Simulation summary

- ZrNbMn2 (P4/mmm): r2SCAN density of states N(E) averaged over approximately E$_F$ ± 0.2 eV 0.630 states/eV per atom, mean magnitude of the group velocity on the Fermi surface 4.564 10⁵ m/s, spin polarization near E$_F$ -47.83 %, maximum local spin moment 0.507 μ_B
- PtPd3Se8 (C2/m), neutral Pd vacancy (site 1 of 2), 36-atom cell: HSE06 density of states N(E) averaged over approximately E$_F$ ± 0.4 eV 0.258 states/eV per atom
- Cd$_4$OF$_6$ (P4$_2$/nmc), S atom occupying a F lattice site (site 1 of 2), 1-in-24 replacement: PBEsol substitution energy E$_{sub}$ 4.92 eV
- Sn$_2$Ge$_9$Si (P3m1), In atom occupying a Ge lattice site (site 7 of 9), 1-in-36 replacement: r2SCAN (remark: doubtful: the moment doesn't fit the electron count, so bands are partly filled on this k-mesh) net spin magnetisation per cell 0.506 μ_B, maximum local spin moment 0.025 μ_B
- FeGa$_3$ (P4$_2$/mnm), Bi atom occupying a Ga lattice site (3-fold site), 1-in-24 replacement: r2SCAN a 6.228 Å, cell length c 6.535 Å, doped-site bond distance d$_{avg}$, averaged over the 3 nearest neighbours 2.625 Å, per-atom volume change ΔV/V$_0$ 2.004 %
- Pd9AuSn2 (P4/mmm): LAK density of states N(E) averaged over approximately E$_F$ ± 0.4 eV 0.694 states/eV per atom
- double perovskite Sr$_2$CeIrO$_6$(010), 5.8 Å thick film: HISS maximum local spin moment 0.470 μ_B
- cubic BaSnO$_3$, Cu atom occupying a Sn lattice site, 1-in-7 replacement: r2SCAN a 4.111 Å, doped-site bond distance d$_{avg}$, averaged over the 6 nearest neighbours 2.023 Å, per-atom volume change ΔV/V$_0$ -1.427 %
- Ac$_2$S$_2$Te (P$\bar{3}$m1): PET-MAD-S 1.6+D3(BJ) (machine-learned potential) volume 32.3 Å³ per atom
- Ti$_3$InS$_6$(11$\bar{2}$0) (R$\bar{3}$), 8.7 Å thick film: r2SCAN (remark: doubtful) density of states N(E) averaged over approximately E$_F$ ± 0.2 eV 0.437 states/eV per atom
- YRhBi$_2$ (C2/m): HSE06 (remark: doubtful: it includes the strain energy of another functional's geometry) formation enthalpy -0.69 eV per atom
- Ta4WMn5 (P4/mmm), (101) surface, 11.8 Å film: HSE12 work function Φ 3.97 eV
- PdCuZnAl, (110)-cut slab, about 11 Å thick, with tin in place of the outermost aluminum: HSE06 density of states N(E) averaged over approximately E$_F$ ± 0.2 eV 0.231 states/eV per atom
- Cd4Zn2S3Te3 (P1), neutral Cd vacancy (site 2 of 4), 24-atom cell, from the pure elements: r2SCAN defect formation enthalpy ΔH$_f$ 2.66 eV
- Rh2CoSb (I4/mmm), (100) surface, 5.9 Å film: PBEsol surface energy σ 1.91 J/m2
- TiIrZn2 (F-43m): TM density of states N(E) averaged over approximately E$_F$ ± 0.4 eV 0.647 states/eV per atom
- Y$_8$GeP$_3$Se$_4$ (R$\bar{3}$m), Cl atom occupying a P lattice site, 1-in-6 replacement: r2SCAN density of states N(E) averaged over approximately E$_F$ ± 0.4 eV 0.325 states/eV per atom
- hexagonal VB$_2$, La atom occupying a vanadium lattice site, 1-in-8 replacement: r2SCAN (remark: doubtful) substitution energy E$_{sub}$ 6.49 eV
- BaMo$_3$Se$_3$ (P6$_3$/m): PBEsol volume 21.6 Å³ per atom
- Zr$_8$C$_2$SO (C2/m): rev-vdW-DF2 (remark: doubtful: it includes the strain energy of another functional's geometry) formation enthalpy -1.08 eV per atom
- TiW$_2$NbSe$_8$ (P$\bar{6}$m2), Mo atom occupying a W lattice site, 1-in-8 replacement: r²SCAN+rVV10 a 3.384 Å, cell length c 25.94 Å, doped-site bond distance d$_{avg}$, averaged over the 6 nearest neighbours 2.549 Å, per-atom volume change ΔV/V$_0$ 0.023 %
- VWRu$_6$ (P$\bar{6}$m2), neutral vacant Ru site (site 1 of 2), 24-atom host supercell, chemical potentials taken from the elemental phases: r2SCAN defect formation enthalpy ΔH$_f$ 2.31 eV
- Ta$_3$Au$_2$ (I4/mmm): HSE06 density of states N(E) averaged over approximately E$_F$ ± 0.4 eV 0.455 states/eV per atom
- Ni$_3$Pb (Pm$\bar{3}$m): r2SCAN a 3.764 Å, crystal density 11.94 g cm⁻³, nearest-neighbor distance averaged over all atoms 2.661 Å, mean Pb–neighbor distance (12 nearest neighbors) 2.661 Å
- LaZr$_2$Ir$_2$ (I4/mmm): PET-OMAD-S (machine-learned potential) formation enthalpy -0.71 eV per atom
- InAl4P2As3 (Cm), (010) surface, 6.0 Å film: HSE06 CBM depth below vacuum 4.79 eV
- RbSr$_2$BiO$_5$(100) (Immm), 6.3 Å thick film: PBEsol CBM depth below vacuum 3.26 eV
- InGa4Al3P8 (Pm): r²SCAN+rVV10 calculated largest eigenvalue gap in the neighborhood of the Fermi level 1.830 eV, calculated E$_{gap}$ (HOMO-LUMO) 1.830 eV
- Cd2Zn2SeTe3 (Pm), neutral O interstitial, 32-atom cell: HSE06 calculated largest eigenvalue gap in the neighborhood of the Fermi level 1.745 eV, calculated E$_{gap}$ (HOMO-LUMO) 1.745 eV
- K3ScTa2O9 (P-3m1), W substituting for Ta, 25% W: HSE06 density of states N(E) averaged over approximately E$_F$ ± 0.4 eV 0.392 states/eV per atom
- Pd$_2$Te$_2$SeS, B atom occupying a Se lattice site in a sheet, 1-in-4 replacement: r²SCAN-L density of states N(E) averaged over approximately E$_F$ ± 0.4 eV 0.466 states/eV per atom
- Sc$_6$ZrSe$_8$ (I4/mmm), neutral Zr self-interstitial, 30-atom host supercell, chemical potentials taken from the elemental phases: r2SCAN (remark: doubtful) defect formation enthalpy ΔH$_f$ 0.61 eV